First-principles data

| crystal | system | theory | remark | E<sub>t</sub> − E<sub>v</sub> (+1/0), Si<sub>0.75</sub>Ge<sub>0.25</sub> [eV] | E<sub>t</sub> − E<sub>v</sub> (0/-1), Si<sub>0.75</sub>Ge<sub>0.25</sub> [eV] |
|---|---|---|---|---|---|
| interstitial H near the interface of SiO2 on Si0.75Ge0.25(110) strained to Si | 8.5 Å into the Si0.75Ge0.25 from interface 2, bonded to 2 Si at charge +1, bonded to 1 Si at charge -1 | HISS | one site in one model; a metastable level in HSE06; the same calculation in HSE06 missed its lab check | 1.05 | 0.41 |